DFT-PBE gives the InAlPSb(11-20) surface in R3m (4.2 Å film) an electron affinity (EA) of 3.6 eV. hybrid DFT (HSE06) gives the Sb_{Se} defect (site 1 of 6) in HfZrSnSe6 in P3m1 (1 in 24) (remark: doubtful) a total spin magnetic moment of the cell of 1 μB.